First-principles data

Compound & Symmetry & Method & Result \\
\hline
orthorhombic Am2GaSbO7 & Imma & DFT (r2SCAN) & avg. Bader charge (Ga) 2.01 e; avg. Bader charge (Am) 2.09 e; avg. Bader charge (Sb) 3.05 e; avg. Bader charge (O) -1.32 e \\
monoclinic AlPSe3 & C2/m & r²SCAN+rVV10 & avg. Bader charge (Al) 2.23 e; avg. Bader charge (P) 0.35 e; avg. Bader charge (Se) -0.86 e \\
monoclinic CeBa2Li2S5 & C2/m & DFT (r2SCAN) & avg. Bader charge (Li) 0.88 e; avg. Bader charge (Ba) 1.50 e; avg. Bader charge (Ce) 1.95 e; avg. Bader charge (S) -1.34 e \\
trigonal MoCaNaF6 & P-31c & r²SCAN+U & avg. Bader charge (Na) 0.92 e; avg. Bader charge (Ca) 1.69 e; avg. Bader charge (Mo) 2.15 e; avg. Bader charge (F) -0.79 e \\
tetragonal Ga4Au3CuY2 & P-4m2 & DFT (r2SCAN) & avg. Bader charge (Y) 1.80 e; avg. Bader charge (Cu) -0.28 e; avg. Bader charge (Au) -1.39 e; avg. Bader charge (Ga) 0.21 e \\
monoclinic Ac4N2Te2S & C2/m & r²SCAN+rVV10 & avg. Bader charge (Ac) 1.96 e; avg. Bader charge (N) -1.84 e; avg. Bader charge (Te) -1.36 e; avg. Bader charge (S) -1.43 e \\
triclinic ZnInF5·7H2O & P-1 & r²SCAN+rVV10 & avg. Bader charge (Zn) 1.46 e; avg. Bader charge (In) 2.18 e; avg. Bader charge (O) -1.27 e; avg. Bader charge (H) 0.65 e; avg. Bader charge (F) -0.78 e \\
orthorhombic Sn3Ba7N2 & Cmmm & DFT (r2SCAN) & avg. Bader charge (Ba) 1.19 e; avg. Bader charge (Sn) -1.54 e; avg. Bader charge (N) -1.86 e \\
tetragonal TiYAs & P4/nmm & DFT (r2SCAN) & avg. Bader charge (Y) 1.42 e; avg. Bader charge (Ti) 0.69 e; avg. Bader charge (As) -2.10 e \\
Heusler AlNbNi2 & - & DFT (r2SCAN) & avg. Bader charge (Ni) -1.28 e; avg. Bader charge (Nb) 1.11 e; avg. Bader charge (Al) 1.45 e \\
triclinic K4MnRu4(CO3)8·8H2O & P-1 & r²SCAN+U+rVV10 & avg. Bader charge (K) 0.89 e; avg. Bader charge (Mn) 1.61 e; avg. Bader charge (Ru) 1.40 e; avg. Bader charge (H) 0.62 e; avg. Bader charge (C) 2.34 e; avg. Bader charge (O) -1.23 e \\
tetragonal Sn4Cu2NbTi & P4mm & DFT (r2SCAN) & avg. Bader charge (Ti) 1.22 e; avg. Bader charge (Nb) 0.81 e; avg. Bader charge (Cu) -0.28 e; avg. Bader charge (Sn) -0.37 e \\
tetragonal In2PtRhBa & P4/nmm & DFT (r2SCAN) & avg. Bader charge (Ba) 1.30 e; avg. Bader charge (Rh) -0.80 e; avg. Bader charge (Pt) -1.35 e; avg. Bader charge (In) 0.43 e \\
Gd4Si2O7Se3 & I41/amd & DFT (r2SCAN) & avg. Bader charge (Gd) 2.08 e; avg. Bader charge (Si) 3.31 e; avg. Bader charge (O) -1.60 e; avg. Bader charge (Se) -1.24 e \\
hexagonal AlAuCuZr & P-6m2 & DFT (r2SCAN) & avg. Bader charge (Zr) 1.68 e; avg. Bader charge (Cu) -1.00 e; avg. Bader charge (Au) -2.06 e; avg. Bader charge (Al) 1.38 e \\
monoclinic C7H4INO4 & P21/c & r²SCAN+rVV10 & avg. Bader charge (C) 0.25 e; avg. Bader charge (H) 0.27 e; avg. Bader charge (O) -0.84 e; avg. Bader charge (N) 0.34 e; avg. Bader charge (I) 0.24 e \\